According to r2SCAN+rVV10, Te<sub>3</sub>Y<sub>4</sub>Zn (space group Cmcm, #63) has a calculated band gap of 0.00 eV.
At the DFT-HSE06 level, CaSc2Te4 (space group C2/m) shows a calculated band gap of 1.11 eV.